PtAlSi (F-43m) by DFT (PBEsol) => net spin moment 0.00 μB/atom
trigonal AgCd₂NbF₆ (P3̄1m) by vdW-DF3-opt2 => net spin moment 0.00 μB/atom
cubic NaBe₄TaO₇ (F4̄3m) by r2SCAN meta-GGA => net spin moment 0.00 μB/atom
tetragonal Ba₂H₂Te (I4/mmm) by r2SCAN+rVV10 => net spin moment 0.00 μB/atom
cubic Cu₃AuTiSe₄ (P4̄3m) by r2SCAN+rVV10 => net spin moment 0.00 μB/atom
orthorhombic Lu₂IrPd (Pmc2₁) by r2SCAN meta-GGA => net spin moment 0.00 μB/atom
monoclinic NiTe₂ (nickel ditelluride) (C2/c) by r2SCAN+rVV10 => net spin moment 0.00 μB/atom
rhombohedral CaAl₂As₂ (R3̄m) by r2SCAN+rVV10 => net spin moment 0.00 μB/atom
trigonal Ru₂Al₂Si (P3̄m1) by r2SCAN meta-GGA => net spin moment 0.00 μB/atom
orthorhombic SrSiH (Cmcm) by r2SCAN meta-GGA => net spin moment 0.00 μB/atom
cubic ZrTcCoZn (F4̄3m) by r2SCAN meta-GGA => net spin moment 0.41 μB/atom
Y2Ir3Al9 (Cmcm) by r2SCAN meta-GGA => net spin moment 0.00 μB/atom